DFT results

FrK2Au3Bi2 (space group R-3m) was studied in r²SCAN+rVV10, where its enthalpy of formation equals -0.42 eV atom⁻¹.
Within r2SCAN, magnesium zirconium carbide (MgZr3C) (space group Pm-3m, cubic) is found to have an enthalpy of formation of -0.41 eV atom⁻¹.
nickel rhodium telluride (NiRh2Te2) (space group Ibam, orthorhombic) was studied in r2SCAN, where its enthalpy of formation equals -0.28 eV atom⁻¹.
radium thorium phosphide (RaThP2) (space group R-3m, rhombohedral) was studied in r²SCAN+rVV10, where its enthalpy of formation equals -1.48 eV atom⁻¹.
gold indium selenide (AuIn2Se4) (space group I-4, tetragonal) was studied in r²SCAN+rVV10, where its enthalpy of formation equals -0.39 eV atom⁻¹.
Within r²SCAN+U, barium uranium vanadium oxide (Ba2UVO6) (space group R-3m, rhombohedral) is found to have an enthalpy of formation of -3.26 eV atom⁻¹.
Ba2Pt3IrO12 (space group C2/m) was studied in r2SCAN, where its enthalpy of formation equals -1.22 eV atom⁻¹.
Within r2SCAN, SrPd4Sn2 intermetallic (space group P4_2/mnm, tetragonal) is found to have an enthalpy of formation of -0.60 eV atom⁻¹.
As measured, P (red) has a formation enthalpy of -18.41 kJ/mol (298 K, relative to white phosphorus). P (space group Imma) was studied in r2SCAN, where its enthalpy of formation equals 0.10 eV atom⁻¹.
Within r2SCAN, Ta2VIr (space group P42/mmc) is found to have an enthalpy of formation of -0.47 eV atom⁻¹.
RaBPO5 (space group P3_221, trigonal) was studied in r2SCAN, where its enthalpy of formation equals -2.87 eV atom⁻¹.
potassium gold hydride (K3AuH2) (space group P2_1/m, monoclinic) was studied in r²SCAN+rVV10, where its enthalpy of formation equals -0.21 eV atom⁻¹.
Ca5AgGa4 intermetallic (space group P4/mmm, tetragonal) was studied in r2SCAN, where its enthalpy of formation equals -0.44 eV atom⁻¹.
ZnSnTeO6 (space group P-31c) was studied in r2SCAN, where its enthalpy of formation equals -1.43 eV atom⁻¹.
Within r2SCAN, Ba2ScVO6 (space group Fm-3m) is found to have an enthalpy of formation of -3.22 eV atom⁻¹.
Nb6MoFe intermetallic (space group I4/mmm, tetragonal) was studied in r2SCAN, where its enthalpy of formation equals 0.00 eV atom⁻¹.
BaAu2Zn6 intermetallic (space group P4/mmm, tetragonal) was studied in r2SCAN, where its enthalpy of formation equals -0.27 eV atom⁻¹.
Within r²SCAN+U+rVV10, iron palladium iodide (Fe2PdI8) (space group C2/m, monoclinic) is found to have an enthalpy of formation of -0.22 eV atom⁻¹.
thallium lead neptunium telluride (Tl3Pb2NpTe6) (space group C2/m, monoclinic) was studied in r²SCAN+rVV10, where its enthalpy of formation equals -0.56 eV atom⁻¹.
CoPt9Cu2 intermetallic (space group P4/mmm, tetragonal) was studied in r2SCAN, where its enthalpy of formation equals -0.14 eV atom⁻¹.
Sc3FeZn2 intermetallic (space group P4/mmm, tetragonal) was studied in r2SCAN, where its enthalpy of formation equals -0.25 eV atom⁻¹.
Within r2SCAN, strontium lanthanum silicide (Sr3La3Si4) (space group Amm2, orthorhombic) is found to have an enthalpy of formation of -0.60 eV atom⁻¹.
Within r²SCAN+rVV10, Na2AuTeI6 (space group P1) is found to have an enthalpy of formation of -0.56 eV atom⁻¹.
Experimentally, UTl3 (Pm-3m) has a formation enthalpy of -0.156 eV/atom (AuCu3 type, 298 K, dynamic differential calorimetry). AuCu3-type UTl3 was studied in r2SCAN, where its enthalpy of formation equals -0.04 eV atom⁻¹.